[Ta(C3H2O4)(C3H3O4)(OH)3]- (solvent: water), distorted octahedral, singlet, ligand bound by 3 carboxyl O, protonated at carboxyl O; ligand, in any protonation state: malonate | ωB97M-V/SMD//B3LYP-D4 with no outer waters | smallest Wiberg bond index for carboxy O atoms bound to Ta: 0.37 | largest Wiberg bond index between Ta and a carboxyl O of the ligand: 0.58 | Ta–OH Wiberg bond index (min): 0.96 | greatest Wiberg bond index from Ta to a hydroxido ligand: 0.98